With DFT-HSE06, we obtain for alpha-La$_2$S$_3$ (201) (terminated by La (out of LaS), with a half layer of S, S (out of LaS), S, La (out of LaS), S, a half layer of S, S (out of LaS) and 4 La beneath, from the bulk band edges) an electron affinity χ of 3.77 eV.